Computed values

| Compound | System | Theory | Remark | Transition level above valence band of amorphous InGaZnO4 (+2/+1) [eV] |
|---|---|---|---|---|
| near-interfacial V_O in model 2 of an amorphous SiO₂/InGaZnO₄ bilayer, both layers amorphous | 2.9 Å into the amorphous SiO2 from interface 1, at a site bonded to 2 Si | r2SCAN meta-GGA | one site in one model; a metastable level in HSE06; the defect moves or rebonds away from this site; includes a wider rearrangement of the stack; not converged with the cell's size; the same calculation in HSE06 missed its lab check | 1.41 |